Compound & Space group & System & Functional & Remark & Result \\
\hline
Cu$_2$In$_2$SeS$_3$ & C2 & - & r²SCAN & doubtful: the gap is so narrow that the bands may be inverted & conduction-band effective mass 0.06 m0 \\
HfTaCSi & R3m & - & PBEsol & - & N(E) within ~0.2 eV of E$_F$ 0.558 states/eV per atom; average band velocity magnitude at E$_F$ 4.563 10⁵ m/s \\
molybdenum chromium nitride Mo$_7$CrN$_8$ & Cm & -1.5% biaxial strain in the (001) plane, other dimensions held & PBE & - & computed band gap 0.00 eV \\
monoclinic copper difluoride & - & - & PBE & not the ground state & magnetic moment per atom 0.33 μ_B/atom \\
SnVS$_2$Se$_2$ & - & nanosheet & HSE06 & doubtful: this k-mesh is coarse for a metal & WF 6.10 eV \\
magnesium copper oxide Mg$_4$CuO$_5$ & R-3m & - & MACE-MPA-0 (machine-learned potential) & - & volume per atom 9.7 Å³ per atom \\
mercury barium copper oxide HgBa$_2$CuO$_4$ & P4/mmm & -1.5% biaxial strain in the (001) plane & BLYP & - & volume per atom 19.2 Å³ per atom \\
Ca$_4$Mg$_7$Zn intermetallic & Amm2 & -1% biaxial strain in the (001) plane & LDA & - & N(E) within ~0.4 eV of E$_F$ 0.640 states/eV per atom; mean in-plane stress (negative in compression) -0.843 GPa \\